First-principles data

Q: What does r²SCAN+rVV10 give for Pa2ICl8 in C2/m?
A: The formation energy per atom is -2.00 eV atom⁻¹.

Task: estimate the r2SCAN result for Ac2P3N7 in C2/c.
Answer: formation energy per atom -1.24 eV atom⁻¹

Q: What does r2SCAN give for orthorhombic Sr2PtGe3 in #69?
A: The formation energy per atom is -0.83 eV atom⁻¹.

Task: estimate the r2SCAN result for monoclinic CaMg2Au8 in #12.
Answer: formation energy per atom -0.47 eV atom⁻¹

Q: What does r2SCAN give for orthorhombic CeIr3Si2 in #74?
A: The formation energy per atom is -1.02 eV atom⁻¹.

Task: estimate the r2SCAN result for tetragonal FeNi14Si in #123.
Answer: formation energy per atom -0.11 eV atom⁻¹

Q: What does r2SCAN give for orthorhombic VWRuPt in #47?
A: The formation energy per atom is -0.28 eV atom⁻¹.

Q: What does r2SCAN give for triclinic In2F3 in #2?
A: The formation energy per atom is -2.22 eV atom⁻¹.

Task: estimate the r2SCAN result for tetragonal NaLiTeF6 in #102.
Answer: formation energy per atom -2.56 eV atom⁻¹

Task: estimate the r²SCAN+rVV10 result for trigonal NaBaNpBr6 in #163.
Answer: formation energy per atom -2.04 eV atom⁻¹

Task: estimate the r²SCAN+rVV10 result for monoclinic ZnPaCl6 in #12.
Answer: formation energy per atom -1.90 eV atom⁻¹

Task: estimate the r2SCAN result for monoclinic Ni2Sb3As in #6.
Answer: formation energy per atom -0.19 eV atom⁻¹

Task: estimate the r²SCAN+U+rVV10 result for K3TlMn2Br9 in P-3m1.
Answer: formation energy per atom -1.37 eV atom⁻¹

Q: What does r²SCAN+rVV10 give for monoclinic PdH6C4O4 (Pd(OAc)2) in #11?
A: The formation energy per atom is -0.59 eV atom⁻¹.

Q: What does r2SCAN give for orthorhombic YbRhIn4 in #51?
A: The formation energy per atom is -0.53 eV atom⁻¹.

Q: What does r²SCAN+U give for triclinic Fe4(P4O13)(PO4)(P2O7) in #2?
A: The formation energy per atom is -2.20 eV atom⁻¹.

Task: estimate the r2SCAN result for monoclinic Y2Au2Ga3 in #12.
Answer: formation energy per atom -0.74 eV atom⁻¹

Task: estimate the r²SCAN+U result for orthorhombic CaV2O5 in #63.
Answer: formation energy per atom -2.75 eV atom⁻¹

Q: What does r2SCAN give for orthorhombic BiIrS in #29?
A: The formation energy per atom is -0.33 eV atom⁻¹.

Q: What does r2SCAN give for hexagonal Y2Pd6Sb3 in #189?
A: The formation energy per atom is -0.72 eV atom⁻¹.

Task: estimate the r²SCAN+U result for rhombohedral ZnMnCr2O6 in #146.
Answer: formation energy per atom -2.09 eV atom⁻¹

Task: estimate the r2SCAN result for hexagonal Hf2MnCo3 in #194.
Answer: formation energy per atom -0.26 eV atom⁻¹

Task: estimate the r2SCAN result for Ca6CuIn3 in P21/m.
Answer: formation energy per atom -0.36 eV atom⁻¹

Task: estimate the r²SCAN+U+rVV10 result for monoclinic NaBaMnCl6 in #5.
Answer: formation energy per atom -1.94 eV atom⁻¹

Q: What does r2SCAN give for monoclinic La2UPuN4 in #10?
A: The formation energy per atom is -1.60 eV atom⁻¹.

Q: What does r²SCAN+rVV10 give for tetragonal SrLa5Te8 in #82?
A: The formation energy per atom is -1.90 eV atom⁻¹.

Task: estimate the r2SCAN result for tetragonal MgPt4 in #87.
Answer: formation energy per atom -0.43 eV atom⁻¹

Q: What does r2SCAN give for rhombohedral MgIn12Ga6 in #148?
A: The formation energy per atom is 0.05 eV atom⁻¹.

Task: estimate the r2SCAN result for tetragonal GdOsIrSi2 in #119.
Answer: formation energy per atom -0.98 eV atom⁻¹

Task: estimate the r2SCAN result for monoclinic K3Li2AuF9 in #12.
Answer: formation energy per atom -2.44 eV atom⁻¹

Task: estimate the r²SCAN+rVV10 result for monoclinic K2LiBiCl6 in #14.
Answer: formation energy per atom -1.87 eV atom⁻¹

Task: estimate the r²SCAN+rVV10 result for triclinic C26H24N6O4 in #2.
Answer: formation energy per atom -0.12 eV atom⁻¹